Computed values

[r2SCAN+rVV10] WMo3SSe7 (space group Pm), neutral Se vacancy (site 7 of 7), 24-atom cell: avg. 1NN radial relaxation around the defect (+ outward, − inward) = -0.058 Å, greatest distance moved by any host atom = 0.069 Å
[DFT-r2SCAN] Pd₅Bi₂ (space group P1̄, triclinic), neutral palladium-site vacancy (site 3 of 4), 28-atom simulation cell: avg. 1NN radial relaxation around the defect (+ outward, − inward) = -0.020 Å, greatest distance moved by any host atom = 0.059 Å
[DFT-r2SCAN] Ti₂Pt₂InSb (space group I4̄2d, tetragonal), neutral antisite titanium on the platinum sublattice, 24-atom simulation cell: avg. 1NN radial relaxation around the defect (+ outward, − inward) = 0.030 Å, greatest distance moved by any host atom = 0.087 Å
[DFT-r2SCAN] Ti₂Pd₉Ge (space group P4/mmm, tetragonal), neutral germanium-site vacancy, 48-atom simulation cell: avg. 1NN radial relaxation around the defect (+ outward, − inward) = 0.019 Å, greatest distance moved by any host atom = 0.149 Å
[DFT-r2SCAN] Ti₂BN (space group Cmcm, orthorhombic), neutral antisite boron on the nitrogen sublattice, 32-atom simulation cell: avg. 1NN radial relaxation around the defect (+ outward, − inward) = 0.031 Å, greatest distance moved by any host atom = 0.088 Å
[r2SCAN+rVV10] ordered MoSe₁.₂₅Te₀.₇₅ (space group Pm, monoclinic), neutral antisite selenium on the molybdenum sublattice (site 3 of 4), 24-atom simulation cell: avg. 1NN radial relaxation around the defect (+ outward, − inward) = 0.228 Å, greatest distance moved by any host atom = 0.661 Å
[DFT-r2SCAN] ZrTa₃Nb₄ (space group P4/mmm, tetragonal), neutral zirconium-site vacancy, 32-atom simulation cell: avg. 1NN radial relaxation around the defect (+ outward, − inward) = -0.243 Å, greatest distance moved by any host atom = 0.243 Å
[DFT-r2SCAN] Zr₂Ta₂AlC₃ (space group P3m1, trigonal), neutral antisite tantalum on the zirconium sublattice (site 2 of 4), 48-atom simulation cell: avg. 1NN radial relaxation around the defect (+ outward, − inward) = -0.051 Å, greatest distance moved by any host atom = 0.134 Å
[DFT-PBEsol] Cr₄GeSe₈ (space group F4̄3m, cubic), neutral chromium-site vacancy, 26-atom simulation cell: avg. 1NN radial relaxation around the defect (+ outward, − inward) = 0.061 Å, greatest distance moved by any host atom = 0.218 Å
[DFT-r2SCAN] HNiOF (space group R3m, rhombohedral), neutral hydrogen-site vacancy, 28-atom simulation cell: avg. 1NN radial relaxation around the defect (+ outward, − inward) = 0.214 Å, greatest distance moved by any host atom = 0.214 Å
[DFT-r2SCAN] CsCrTe₂ (space group R3m, rhombohedral), neutral antisite tellurium on the chromium sublattice, 28-atom simulation cell: avg. 1NN radial relaxation around the defect (+ outward, − inward) = 0.213 Å, greatest distance moved by any host atom = 0.256 Å
[DFT-PBEsol] manganese monoxide (space group R3̄m, rhombohedral), neutral manganese-site vacancy, -3.6% biaxial strain in the (0001) plane, 28-atom supercell: avg. 1NN radial relaxation around the defect (+ outward, − inward) = 0.225 Å, greatest distance moved by any host atom = 0.242 Å